Calculated properties

We ran TASK on r2SCAN+rVV10 geometries on a ferroelectric Pca2_1 Hf0.5Zr0.5O2(001) film sandwiched between W(110) electrodes under short-circuit conditions (abrupt-interface single-domain slab with 8 cation planes, ordered cation arrangement, +2% equibiaxial strain, film lattice imposed in plane on bcc W, zero of polarization at cubic fluorite) (remark: the same calculation in HSE06 missed its lab check) and found that its electron barrier (interface that the polarization points away from) is 1.84 eV, its electron barrier (interface that the polarization points toward) is 2.24 eV, its hole barrier (interface that the polarization points away from) is 3.44 eV and its hole barrier (interface that the polarization points toward) is 3.05 eV.

We ran RPBE on r2SCAN+rVV10 geometries on a ferroelectric Pca2_1 Hf0.5Zr0.5O2(111) film sandwiched between Ru(0001) electrodes under short-circuit conditions (6 cation planes thick, ordered alloy, hcp Ru strained to fit the film, abrupt single-domain model, polarization counted from cubic fluorite, with 1/2 O removed and 1/2 N added for each outermost cation at its top interface, polarized away from the top interface) (remark: the same calculation in HSE06 missed its lab check) and found that its electron barrier (interface that the polarization points away from) is 1.49 eV, its electron barrier (interface that the polarization points toward) is 1.83 eV, its hole barrier (interface that the polarization points away from) is 2.64 eV and its hole barrier (interface that the polarization points toward) is 2.31 eV.